gaseous CuF(dmap) (name: (1-dimethylamino-2-propoxo)fluorocopper) was studied in G0W0@ωB97X-D3(BJ)//ωB97X-D3(BJ) (remark: not checked against measurements), where its E$_{B}$ of occupied level 31 (numbered from the HOMO, degenerate levels grouped) equals 16.0 eV, its E$_{B}$ of occupied level 32 (numbered from the HOMO, degenerate levels grouped) equals 16.0 eV, its E$_{B}$ of occupied level 33 (numbered from the HOMO, degenerate levels grouped) equals 16.6 eV, its E$_{B}$ of occupied level 34 (numbered from the HOMO, degenerate levels grouped) equals 16.7 eV, its E$_{B}$ of occupied level 35 (numbered from the HOMO, degenerate levels grouped) equals 17.2 eV and its E$_{B}$ of occupied level 36 (numbered from the HOMO, degenerate levels grouped) equals 17.4 eV.